Q: What does r2SCAN give for monoclinic Pd3PtIn4 (Pm)?
A: The electronic density of states near the Fermi level (within about 0.2 eV) is 0.403 states/eV per atom.